DFT results

HfZr3O8 (space group C2/m) by LDA => m_e* 0.74 m₀
trigonal Bi₂Cs₃Br₉ by r2SCAN => m_e* 0.42 m₀